| Formula | Space group | System | Theory | Remark | Result |
|---|---|---|---|---|---|
| tetragonal GeO₂ | - | diffusion of interstitial Pd, path: the lowest for long-range travel along one line, charge 0 | r2SCAN | a rival form or path lies close; not checked against measurements | activation energy for migration under hydrostatic strain, volume change -1.5% 0.221 eV; activation energy for migration under hydrostatic strain, volume change +1.5% 0.164 eV; activation energy for migration under -2% biaxial strain in the (001) plane 0.442 eV; activation energy for migration under +2% biaxial strain in the (001) plane 0.029 eV; Em under [100] uniaxial stress at -1% strain (most favourable orientation) 0.235 eV; Em under [100] uniaxial stress at +1% strain (most favourable orientation) 0.187 eV |
| 3C-SiC | - | diffusion of interstitial vanadium, path: the lowest for long-range travel, charge +2 | r2SCAN | a change of spin could lower the barrier; a rival form or path lies close; not checked against measurements | activation energy for migration under hydrostatic strain, volume change -1.5% 2.901 eV; activation energy for migration under hydrostatic strain, volume change +1.5% 2.800 eV; lowest migration barrier over all orientations under -2% biaxial strain in the (001) plane 2.790 eV; lowest migration barrier over all orientations under +2% biaxial strain in the (001) plane 2.617 eV; Em under [110] uniaxial stress at -1% strain (most favourable orientation) 2.755 eV; Em under [110] uniaxial stress at +1% strain (most favourable orientation) 2.719 eV |
| wurtzite BeO | P63mc | W migration by the interstitial mechanism, path: the lowest for long-range travel within one plane, charge +2 | r2SCAN | a rival form or path lies close; the supercell may bias an open shell's anisotropy; not checked against measurements | activation energy for migration under hydrostatic strain, volume change -1.5% 1.631 eV; activation energy for migration under hydrostatic strain, volume change +1.5% 1.516 eV; activation energy for migration under -2% biaxial strain in the (001) plane 1.326 eV; Em under [100] uniaxial stress at -1% strain (most favourable orientation) 1.532 eV |